Computed values

Crystal & Case & Method & Remark & E$_{opt}$(+2 → +1) above E$_{V}$ of 4H-SiC [eV] & E$_{rel}$ (q: +2 → +1, after the vertical transition) [eV] & E$_{opt}$(+1 → +2) above E$_{V}$ of 4H-SiC [eV] & E$_{rel}$ (q: +1 → +2, after the vertical transition) [eV] & Total mass-weighted displacement, +2/+1 [amu^½ Å] \\
\hline
C vacancy near the SiO$_{2}$ interface on both polar faces of 4H-SiC (model 3) & z = 0.7 Å on the 4H-SiC side of interface 2 (C-face (000$\bar{1}$) 4H-SiC against SiO$_{2}$), bonded to 4 Si atoms & HSE06 hybrid DFT & one site in one model; a metastable level; the defect moves or rebonds away from this site; not converged with the cell's size; this method missed its lab check; includes rebonding & 3.17 & 0.34 & 1.25 & 1.59 & 14.0 \\